Calculated properties

Formula	Case	Theory	Remark	Result
bond-breaking step CH3CH2OH* → CH3CH2O* + H* on fluorine-precovered molybdenum (110), 10.7 F nm⁻²	periodic surface cell of 1.12 square nanometres	RPBE//rev-vdW-DF2	the layer has a lower arrangement that the search missed; the barrier may be too high, as the path starts above the reactants' lowest state	forward barrier E_a,fwd, referenced to the adsorbed reactant 0.96 eV; E_a,rev (from separately adsorbed products) 1.79 eV; ΔE_a,app (covered − clean), with gas-phase reference states 0.35 eV
reaction Mo((CH3)3CN)(NH)* → Mo((CH3)3CN)N* + H* on Mo/N-terminated β-Mo2N(001)	-	optB88-vdW//rev-vdW-DF2	the same calculation in rev-vdW-DF2 missed its lab check; the program warned about an electronic state	forward barrier E_a,fwd, referenced to the adsorbed reactant 1.50 eV